When Cs4USe4 [#121] is calculated with r2SCAN+rVV10, the hole effective mass in the ab plane is 34 mₑ.
We ran r2SCAN+rVV10 on C12H14O3 [#2] and found that its hole effective mass at 16° from the normal to the ac plane is 3.4 mₑ and its m_h* (10° from a) is 12 mₑ.